Calculated properties

## RbYCdCl6 (space group P-31c)
r²SCAN+rVV10 results
E_f: -2.2 eV atom⁻¹

## Na₃SiTe₃ (space group P2₁/c)
r²SCAN+rVV10 results
E_f: -0.8 eV atom⁻¹

## MnPd₄Au₃ (space group I4/mmm)
DFT-r2SCAN results
E_f: -0.3 eV atom⁻¹

## Pd₅Pt₄Al₄ (space group I4/m)
DFT-r2SCAN results
E_f: -0.8 eV atom⁻¹

## WMnCo2 (space group Fm-3m)
DFT-r2SCAN results
E_f: -0.1 eV atom⁻¹

## Sc₃Co₃Zn₈ (space group Immm)
DFT-r2SCAN results
E_f: -0.2 eV atom⁻¹

## LiNiIrF₆ (space group P4₂nm)
r²SCAN+U results
E_f: -2.2 eV atom⁻¹

## CaScAu4Ga2 (space group R-3m)
DFT-r2SCAN results
E_f: -0.6 eV atom⁻¹

## SrMg₃Sn₂ (space group C2/m)
DFT-r2SCAN results
E_f: -0.4 eV atom⁻¹

## Ag3Ga(PO4)2 (space group C2/m)
DFT-r2SCAN results
E_f: -1.7 eV atom⁻¹

## K₃Pu₂VS₆ (space group C2/m)
DFT-r2SCAN results
E_f: -1.7 eV atom⁻¹

## HfMnAs (space group P2₁/m)
DFT-r2SCAN results
E_f: -0.8 eV atom⁻¹

## Sr₂Zn₄InSi₃ (space group P-4m2)
DFT-r2SCAN results
E_f: -0.3 eV atom⁻¹

## half-Heusler TaPtGa
DFT-r2SCAN results
E_f: -0.7 eV atom⁻¹

## Cu₆CmO₈Cl (space group Fm-3m)
DFT-r2SCAN results
E_f: -1.2 eV atom⁻¹

## MgPd2Al9 (space group I41/amd)
DFT-r2SCAN results
E_f: -0.3 eV atom⁻¹

## Y8Sn3AsTe4 (space group R-3m)
r²SCAN+rVV10 results
E_f: -1.4 eV atom⁻¹

## SrMgRh₄ (space group F-43m)
DFT-r2SCAN results
E_f: -0.2 eV atom⁻¹

## Mg5RhPt4 (space group P4/mmm)
DFT-r2SCAN results
E_f: -0.8 eV atom⁻¹

## ScCuSn (space group F-43m)
DFT-r2SCAN results
E_f: -0.6 eV atom⁻¹

## C12H14MoO3Si (space group P-1)
r²SCAN+rVV10 results
E_f: -0.3 eV atom⁻¹

## Zr₂Ni₉Ga (space group P4/mmm)
DFT-r2SCAN results
E_f: -0.4 eV atom⁻¹

## BaMgGa (space group Pnma)
DFT-r2SCAN results
E_f: -0.3 eV atom⁻¹

## V2WI12 (space group C2/m)
r²SCAN+U+rVV10 results
E_f: -0.3 eV atom⁻¹

## Zr₂I₃Br₃ (space group P-62m)
r²SCAN+rVV10 results
E_f: -1.3 eV atom⁻¹

## Li₂YScSe₄ (space group P2/m)
DFT-r2SCAN results
E_f: -1.9 eV atom⁻¹

## LaMg₄Si₂ (space group P4₂/mnm)
DFT-r2SCAN results
E_f: -0.3 eV atom⁻¹

## TiMo₂ (space group Fmmm)
DFT-r2SCAN results
E_f: -0.1 eV atom⁻¹

## CsAg₂Cl₃ (space group Immm)
r²SCAN+rVV10 results
E_f: -1.2 eV atom⁻¹

## Rb₄U₃NpO₁₂ (space group I4/mmm)
r²SCAN+U results
E_f: -3.1 eV atom⁻¹

## Li₂Mg₃TiO₆ (space group C2/m)
DFT-r2SCAN results
E_f: -2.9 eV atom⁻¹

## CaCo₂Ga₃ (space group P6/mmm)
DFT-r2SCAN results
E_f: -0.3 eV atom⁻¹